Computed values

Within r²SCAN, Nb$_{5}$Ga$_{2}$As (space group I4/mcm) is found to have a volume of 16.8 Å³ per atom.
Within r²SCAN, SrCu$_{3}$Ru$_{4}$O$_{12}$ (space group Im$\bar{3}$) is found to have a wavelength (dip in reflectance) of 440 nm and a reflectance (dip in reflectance) of 24 %.
Sc$_{2}$AuAl$_{3}$ (space group Pmm2) was studied in r²SCAN, where its states at the Fermi level per eV per atom of its element (Sc 3d) equals 1.02, its states at the Fermi level per eV per atom of its element (Au 5d) equals 0.11 and its states at the Fermi level per eV per atom of its element (Al 3p) equals 0.27.
Cs$_{3}$RbHg$_{2}$Cl$_{8}$ (space group P$\bar{3}$m1) was studied in HSE06, where its calculated band gap equals 4.52 eV.
Within r²SCAN, NaLi4F6 (space group Cmcm) is found to have a mean Bader charge (Na) of 0.90 e, a mean Bader charge (Li) of 0.91 e and a mean Bader charge (F) of -0.76 e.
Sr$_{5}$In$_{4}$ (space group C2/m) was studied in r²SCAN, where its reflectance (450 nm) equals 44 %, its reflectance (550 nm) equals 53 %, its reflectance (633 nm) equals 54 % and its reflectance (650 nm) equals 55 %.
Within r²SCAN, Ta$_{2}$Ni$_{3}$Si Laves phase is found to have a unscreened plasma energy of free electrons of 3.42 eV, a least unscreened plasma energy over polarisations of 2.82 eV, a lowest plasmon of 21.59 eV, a plasmonic quality −ε1/ε2 at 633 nm of 0.02, a sunlight absorbed by an opaque piece of 41 % and a daylight through a 10 nm film of 22 %.
Within r2SCAN+rVV10, K$_{2}$NpGeSe$_{4}$ (space group P2/m) is found to have a nearest neighbours (Np–Se) of 2.79 Å, a nearest neighbours (Ge–Se) of 2.85 Å and a nearest neighbours (K–Se) of 3.25 Å.